Calculated properties

crystal  space group  case  theory  remark  result
Ga3PdPt4Sr2  P-4m2  -  PBEsol  -  DOS near EF (about ±0.4 eV) 0.419 states/eV per atom
PbNb5Ta3  Imm2  -  r2SCAN  doubtful: the cells may differ in a second way, such as a distortion that only some of them made, so their differences needn't come from the stated change  cell length a 3.431 Å; b 9.597 Å; lattice constant c 10.25 Å
CaPtH4  -  (001) film, about 10 Å thick (on the ordered crystal's own axes)  HSE06  -  calculated min. direct gap 2.467 eV
Zr3S5Te  P31m  freestanding sheet, 1-layer-thick film  HSE06+D3  -  electron affinity χ 4.93 eV
CdAg2O4  C2/c  zinc dopant on a cadmium site (ZnCd), 1-in-4 replacement  HSE06  -  cell length a 5.832 Å; lattice constant c 10.08 Å; average distance from the dopant site to its 8 nearest neighbors 2.396 Å; ΔV/V (per-atom volumes) -1.541 %
H4CdCN2OCl2  P-1  Te substituting for Cl (2-fold site), 1 in 8  r2SCAN+D3(BJ)  -  substitutional energy 3.20 eV
L10 NiFe  -  (110) facet, 5.2 Å thick layer  PBEsol+SOC  -  calculated Eg 0.00 eV
Ag2O3  Fdd2  hafnium dopant on a silver site (HfAg), 1-in-12 replacement  SOGGA  doubtful: it includes the strain energy of another functional's geometry  substitutional energy -9.55 eV
VHf6Sb2  P31m  neutral vanadium on the antimony site, pure-element reservoirs, 27-atom supercell  optB88-vdW  doubtful: it includes the strain energy of another functional's geometry  E_form 2.33 eV
SrCuAsF  P4/nmm  (100) surface, 10.2 Å film  r2SCAN  -  ⟨dNN⟩ 2.377 Å; slab thickness d between the centres of the outermost atoms 8.488 Å; shortest interatomic distance 2.257 Å
AlCoMn2  F-43m  lithium dopant on a manganese site (LiMn) (next to 4 Co and 4 Mn), 1-in-16 replacement  r2SCAN  -  calculated HOMO-LUMO gap 0.000 eV
TaAs  I41md  tungsten dopant on an arsenic site (WAs), 1-in-18 replacement  r2SCAN+rVV10+SOC  doubtful: it includes the strain energy of another functional's geometry  substitutional energy 4.62 eV
Na3Fe3Se6H2O22  P1  close pair  PBEsol  -  cell length a 8.327 Å; b 8.857 Å; lattice constant c 9.165 Å; minimum H–H separation 3.215 Å
Ni6BSn2  Fm-3m  (111) surface, 17.4 Å film  HSE06  doubtful: it includes the strain energy of another functional's geometry  surface formation energy 1.42 J m-2
Ni2Nb  I4/mmm  (001) facet, 3.9 Å thick layer  PBEsol  -  DOS near EF (about ±0.2 eV) 1.542 states/eV per atom
pyrite-type PdN2  -  -  WC  -  calculated HOMO-LUMO gap 0.177 eV